According to r2SCAN+rVV10, the (20-1) surface of ZnAlNOF6 (space group C2/m) (remark: may be polar) has a surface formation energy of 1.01 J/m².

According to r2SCAN meta-GGA, the (01-12) surface of Ca2Mg2Cu6Zn9 (space group R-3m) has a surface formation energy of 1.03 J/m².